Calculated properties

RPBE//r²SCAN+rVV10 gives the reaction O-H* + SiMe(OMe)3 + H2O → O-SiMe(OMe)2* + MeOH + H2O (first ligand exchange) on low-cristobalite SiO₂(101) carrying 4.9 single (Q³) SiOH groups per 100 Å² (calculated in a cell of 1.63 square nanometers) (remark: r2SCAN+rVV10 missed its lab check on barriers) an activation energy Ea measured from the adsorbed state of 1.62 eV, a ΔETS (vs. separated reactants) of 1.32 eV, an E(TS) − E(adsorbed products) of 1.61 eV and an overall energy barrier including desorption (largest rise from any state to a subsequent one) of 1.62 eV. rev-vdW-DF2//r²SCAN+rVV10 predicts that the reaction N-H* + Mg(EtCp)2 → N-Mg(EtCp)* + EtCpH (first ligand exchange) on β-Si₃N₄(0001) surface with 6.0 NH₂/nm² and 6.0 NH/nm² (calculated in a cell of 1.50 square nanometers) (remark: r2SCAN+rVV10 missed its lab check on barriers) has an activation energy Ea measured from the adsorbed state of 1.20 eV, a ΔETS (vs. separated reactants) of 0.49 eV and an E(TS) − E(adsorbed products) of 0.43 eV. HSE06-D3(BJ)//r²SCAN+rVV10 gives the reaction GeH3SiH3(g) + H* → SiH3* + GeH4(g) (exchange with a surface group; the two bonds swap partners) at a surface Ge atom on H-covered Ge(111) (cell cross-section 1.25 nm² parallel to the surface) (remark: not checked against measurements) an Ea from the adsorbed state of 2.13 eV, an energy of the transition state above the separated reactants of 1.77 eV, a reverse activation barrier measured from the adsorbed final state of 2.39 eV and an overall energy barrier including desorption (largest rise from any state to a later one) of 2.13 eV. HSE06-D3(BJ)//r²SCAN+rVV10 predicts that the reaction GeCl4(g) → GeCl3* + Cl* (dissociative adsorption) at neighbouring atoms of two dimers in one row (bare Si and bare Si) on 2×1-reconstructed Si(001), otherwise H-terminated (cell cross-section 2.36 nm² parallel to the surface) (remark: r2SCAN+rVV10 missed its lab check on barriers; a lower path may exist) has an Ea from the adsorbed state of 0.20 eV, an energy of the transition state above the separated reactants of -0.33 eV, a reverse barrier of 3.20 eV and an Ea,overall (largest energy increase from any state to a later one) of 0.20 eV.